Crystal & Space group & Case & Method & Energy measured from that of the Imm2 ordering with an unlike-pair fraction of 20% [meV/atom] \\
\hline
Al5PAs3Sb & Imm2 & Imm2 order with 40% unlike pairs & PBEsol+D3(BJ) & -0.954 \\